## C atom occupying a grain-boundary interstice in hcp Ru, asymmetric 86° boundary, (8 -9 1 5)/(4 -3 -1 -15), number 80 of 84 candidate sites, most stable first, ranked by a machine-learned force field, solute areal density 0.97 nm⁻²
PBEsol results
remark: not checked against measurements
segregation energy relative to the most stable bulk Ru site (negative = bound): 0.95 eV